Computed values

Compound & Space group & Method & Remark & Excess enthalpy over a mechanical mixture of C2/m SrMoO3 and C2/m SrWO3 [meV per atom] \\
\hline
Sr2MoWO6 & P-1 & r2SCAN meta-GGA & doubtful: the cell and its end members may not have kept one structure & -18.96 \\